Simulation summary

* CuNaO2 in C2/m, ion: Na, by: vacancy, directions: 1: PBEsol (on a learned potential's structures, which DFT didn't relax again where its forces were small, with any size correction from that potential's own relaxations) Na migration energy Em (vacancy mechanism) 0.04 eV
* AgNaO2 in C2/m, ion: Na, by: vacancy, directions: 1: r2SCAN (on a learned potential's structures, which DFT didn't relax again where its forces were small, with any size correction from that potential's own relaxations) Na migration energy Em (vacancy mechanism) 0.24 eV